First-principles data

At the r2SCAN+rVV10 level, a free-standing (001) film of 6 cation layers cut from polar orthorhombic (Pca21) ZrO2 (polar axis c, with 1 × (F⁻ added on the positive face and O replaced by F on the negative face) per 27 Å² cell) (remark: not checked against measurements) shows a deviation of the cation interplanar spacing d_1,2 from its bulk value (planes indexed from the surface with positive polarization charge) of -5.3 %, a deviation of the cation interplanar spacing d_2,3 from its bulk value (planes indexed from the surface with positive polarization charge) of -0.8 %, a deviation of the cation interplanar spacing d_3,4 from its bulk value (planes indexed from the surface with positive polarization charge) of -0.7 %, a deviation of the cation interplanar spacing d_4,5 from its bulk value (planes indexed from the surface with positive polarization charge) of 0.4 % and a deviation of the cation interplanar spacing d_5,6 from its bulk value (planes indexed from the surface with positive polarization charge) of -1.0 %.
At the r2SCAN+rVV10 level, an unsupported (100) nanosheet comprising 6 cationic layers of orthorhombic Pca21-Hf$_{0.5}$Zr$_{0.5}$O$_2$ (c-axis polarization, alternating hafnium and zirconium planes, NH$_3$ uptake of 1 per 26 Å² per side) (remark: not checked against measurements) shows a deviation of the cation interplanar spacing d_1,2 from its bulk value (planes indexed from the surface with positive polarization charge) of 0.2 %, a deviation of the cation interplanar spacing d_2,3 from its bulk value (planes indexed from the surface with positive polarization charge) of 0.4 %, a deviation of the cation interplanar spacing d_3,4 from its bulk value (planes indexed from the surface with positive polarization charge) of 0.3 %, a deviation of the cation interplanar spacing d_4,5 from its bulk value (planes indexed from the surface with positive polarization charge) of 0.5 % and a deviation of the cation interplanar spacing d_5,6 from its bulk value (planes indexed from the surface with positive polarization charge) of 0.1 %.